Computed values

Crystal  Space group  System  Theory  Remark  Lowest principal elastic dipole moment at charge -2 and E$_F$ = E$_v$ (positive sign: defect expands the lattice) [eV]  Second-largest principal value of the elastic dipole tensor P$_{ij}$ at q = -2 with the Fermi level at the valence band edge (positive sign for expansion) [eV]  Highest elastic dipole principal value for the defect with charge -2, Fermi level at the top of the valence band (expansion positive) [eV]
MgO  Fm-3m  Li on Mg's site next to Na on Mg's site, in its lowest form at each charge  DFT-HSE06  the pair may not be bound; not checked against measurements  7.6  7.7  8.5